DFT results

DFT (r2SCAN) gives Li₂AgSb (space group F4̄3m) an electronic permittivity of 15.4, an ionic permittivity of 12.8, a refractive index of 3.93, a birefringence of 0.000, a reflectance below the gap of 0.353 and an electronic polarisability of 14.3 Å³ per formula unit.